DFT results

crystal, symmetry, case, method, remark, result
cristobalite-like germanium diselenide, "I-42d, no. 122", boron interstitial, r2SCAN+rVV10 with HSE06 band edges, a lower state may be missing, "ZPL for capture of a valence-band hole (initial charge state -1) 1.34 eV; relaxation energy for hole capture in charge state -1 0.38 eV; mean energy of the phonons coupled to hole capture by a centre of charge -1 21 meV; HR factor S, lower limit (h⁺ capture, charge state -1) 17.7; classical barrier for nonradiative hole capture in charge state -1 0.61 eV; FWHM at 300 K of the luminescence from hole capture by a centre of charge -1 0.34 eV"
clean AlN(10-10), -, "reaction Ga (adatom) + Al (top layer) → Ga (top layer) + Al (adatom) (an adatom's exchange into the top layer), 1.23 nm² cell", rev-vdW-DF2//r2SCAN+rVV10, not checked against measurements, barrier height 2.42 eV; reverse activation barrier Ea(rev) 0.67 eV
gaseous Ir(C5Me5)(C2H4), -, name: (ethylene)(pentamethylcyclopentadienyl)iridium, B2GP-PLYP-D3(BJ)//ωB97X-D3(BJ), not checked against measurements, ionisation energy (vertical) 6.53 eV; adiabatic IE 6.10 eV; vertical first electron affinity 0.30 eV; EA (adiabatic) 0.57 eV; anion VDE 0.75 eV
NbOI2-type monolayer of NbOCl2 at the transition state of uniform polarization reversal, -, "doped by two symmetric gates, carriers at 300 K, atoms held fixed", LDA, not checked against measurements, electronic free energy relative to its polar form with 10×10¹³ holes per cm² 4.7 meV per 8-atom cell; electronic free energy relative to its polar form with 3×10¹³ holes per cm² 3.34 meV per 8-atom cell; electronic free energy relative to its polar form with 1×10¹³ holes per cm² 2.9 meV per 8-atom cell; electronic free energy relative to its polar form with no carriers 2.68 meV per 8-atom cell; electronic free energy relative to its polar form with 1×10¹³ electrons per cm² 1.45 meV per 8-atom cell; electronic free energy relative to its polar form with 3×10¹³ electrons per cm² -1.00 meV per 8-atom cell
IGZO, "P2/m, no. 10", "oxygen–zinc divacancy, with its cations ordered, on the O site with 2 Ga + 2 Zn neighbours at a mean 1.99 Å, net spin 0 μB at charge +2 and 1 μB at charge +1, in a metastable form at charge +1", HSE06, one charge is never the lowest (negative U); from an extrapolated curve; such values missed their lab check, Franck–Condon relaxation energy in charge state +1 after a vertical transition from charge state +2 1.19 eV; dimensionless Huang–Rhys coupling constant S for the defect relaxing in charge state +1 from its charge +2 geometry 49
"S vacancy near the interface between amorphous HfO2 and monolayer WS2, HfO2 on top", -, "1.5 Å into the monolayer WS2 from interface 1, at a site bonded to 3 W", HSE06+D3(BJ), one site in one model, integrated spin density in charge state 0 0.00 μB; shortest W-W distance across the vacancy in charge state 0 3.04 Å
decomposition of surface-bound ZnI2 to surface-bound ZnI and iodine adatom on Mo(110), -, -, r2SCAN+rVV10//rev-vdW-DF2, "the same calculation in rev-vdW-DF2 missed its lab check; a bond is so stretched that an adsorbate may be little more than its pieces; the barrier may be far too high, as the path may not begin at the reactant's lowest pose; the path may not begin at the reactant's pose; no saddle, as the path falls straight to the products", Ea along the proposed path (from the adsorbed reactant) 0.71 eV
"one Pd atom on free-standing monolayer 1T-PtSe2 with two Se vacancies, one in each face and as close as they can be", -, -, r2SCAN+rVV10, not checked against measurements; leaving the opening costs more, through-plane migration barrier across the sheet from the landing site 1.84 eV
"Pca2₁ Hf0.5Zr0.5O2 with 6.25% Gd on cation sites, compensated by vacancies on 1.56% of O sites", -, "(111) film at 0% biaxial strain, one quasi-random Hf15Zr15Gd2O63 cell", r2SCAN+rVV10, -, effective number of nearest neighbors of O 3.4; mean bond length at O sites 2.141 Å
"Si(OH)F2–OSiH3 + H2O (aqueous Si–O cleavage assisted by H3PO4, SiO2 cluster model)", -, "3 further explicit waters, etchant at 1 mol/L, associative path", LC-ωPBE-D3(BJ)/SMD//B3LYP-D4, this method missed its lab check, "Gibbs free energy of the fourth transition state (Si-O bond cleavage) relative to the separated reactants at 25 °C 59.3 kJ mol⁻¹; relative free energy of the product complex (PC) at 25 °C, with the sum of the isolated reactants set to zero 38.4 kJ mol⁻¹"
"aqueous conversion of [Sc(HO2)2(H2O)4]⁺ (distorted dodecahedral, singlet, ligand bound by 2 O and 2 OH, protonated at coordinated O ×2) to [Sc(HO2)2(H2O)3]⁺ (pentagonal bipyramidal, singlet, ligand bound by 2 O and 2 OH, protonated at coordinated O ×2)", -, "balanced by liquid water; ligand, in any protonation state: peroxide", LC-ωPBE-D3(BJ)/SMD//B3LYP-D4 with no outer waters, not checked against measurements, Gibbs energy change under standard-state conditions at 25 °C 0.8 kJ mol⁻¹
aqueous-phase scission of the germanium–tin bond in GeF3-SnH3 (a molecular model for GeSn) by the F⁻ ion, -, "3 further explicit waters, etchant at 1 mol/L, associative path", PBE0-D3(BJ)/SMD//B3LYP-D4, this method missed its lab check; the change with temperature is unreliable, "log10 k (Eyring, per bond, k in s⁻¹, 80 °C, 1 M etchant) -5.9"
OSG network (SiCOH) of composition Si32C16O48H32 whose bridging units are 25% CH2, -, "one NO molecule, at one cell's bottleneck, centred 1.82 Å from the nearest atom of the undisturbed glass, closest contact O to H 2.21 Å", PBE0-D3(BJ) on r2SCAN+rVV10 geometries, not checked against measurements; the glass is a bond-switching model; the search can miss sites where the gas takes an electron or reacts, "permeation barrier (highest point on the lowest-barrier path through the glass, relative to the free gas) 0.12 eV; diffusion barrier (highest point on the lowest-barrier path through the glass, relative to the lowest-energy site) 0.37 eV"
gaseous B(OEt)2, -, name: diethoxoboron, ωB97X-D3(BJ), -, E_ZPE 3.978 eV
amorphous ZrO2 on amorphous Al2O3, -, O atom (bonded to 1 Al at 1.85 Å and 3 Zr at 2.07 to 2.52 Å; 0.6 Å into the amorphous ZrO2 from the interface) in a stack, r2SCAN ΔSCF on HSE06 geometries, atoms' shifts narrowly missed their lab check; one small model of the interface, O 1s BE shift (reference: mean peak position inside the amorphous ZrO2 film) 0.56 eV
SiCl2N(C(CH3)(NCH3))(CH3) fragment on Ni–Si-terminated NiSi (111), -, -, rev-vdW-DF2, -, adsorbate N–Si bond length 1.91 Å; maximum Si–Cl bond distance in the adsorbate 2.13 Å